Computed values

At the HSE06 level, Au2HgSiSTe3 [Cm] shows a calculated band gap of 0.84 eV.
At the r²SCAN level, MnFe4Co3 [Pmm2] (remark: doubtful: it includes the strain energy of another functional's geometry) shows a formation energy of 0.30 eV/atom.